{"formula": "La₂Sc₂HfZrPt₄", "sg": "C222, No. 21", "case": "[100], [001] shear strain component = +2.25%", "xc": "hybrid DFT (HSE06)", "calculated band-gap energy [eV]": 0.00}
{"formula": "actinium sesquioxide", "sg": "P3̄m1, No. 164", "case": "(0001)-plane biaxial strain: -3%, cell clamped out of plane", "xc": "HSEsol", "calculated band-gap energy [eV]": 4.93}
{"formula": "Al₃GaSe₆", "sg": "Cm, No. 8", "xc": "MGGAC", "calculated band-gap energy [eV]": 3.03}
{"formula": "CrAg₃S₄", "sg": "P4̄3m, No. 215", "xc": "MACE-MPA-0 (machine-learned potential)", "ΔHf [eV per atom]": -0.20}
{"formula": "TiCo₆Ge₆", "sg": "P6/mmm, No. 191", "xc": "optB88-vdW", "density of states N(E) averaged over approximately EF ± 0.4 eV [states/eV per atom]": 0.762}
{"formula": "Sc₄PdPt₂Ga", "sg": "R3̄m, No. 166", "xc": "hybrid DFT (HSE06)", "density of states N(E) averaged over approximately EF ± 0.2 eV [states/eV per atom]": 0.466}
{"formula": "Ir₂AuCu₂₁", "sg": "P2/m, No. 10", "xc": "hybrid DFT (HSE06)", "volume [A^3/atom]": 12.5}
{"formula": "CsSrCaO₆Br", "sg": "R3, No. 146", "case": "fixed CsSrCaO₆I cell", "xc": "DFT (r2SCAN)", "electron effective mass [m₀]": 0.87}
{"formula": "Pb₂Sn₂S₃Te", "sg": "Cm, No. 8", "xc": "hybrid DFT (HSE06)", "calculated Eg (direct) [eV]": 0.353}
{"formula": "TaW3Cu2", "sg": "Cmmm", "xc": "MACE-MPA-0 (machine-learned potential)", "modulus of rigidity (Hill average) [GPa]": 76.45, "isotropic Young's modulus in the Voigt–Reuss–Hill (VRH) scheme [GPa]": 204.4, "Poisson's ratio (Voigt–Reuss–Hill average)": 0.337, "longitudinal sound velocity vl (polycrystalline) [km s⁻¹]": 4.443, "aggregate shear-wave velocity VS [km s⁻¹]": 2.205, "θD from the mean sound velocity [K]": 297.9}
{"formula": "InGa₃AsBi₃", "sg": "Amm2, No. 38", "xc": "AM05", "volume [A^3/atom]": 31.5}
{"formula": "ScZr₂In₃", "sg": "Cmmm, No. 65", "xc": "MACE-MPA-0 (machine-learned potential)", "remark": "without LO-TO splitting", "highest phonon wavenumber at q = 0 (without LO–TO splitting) [cm⁻¹]": 192}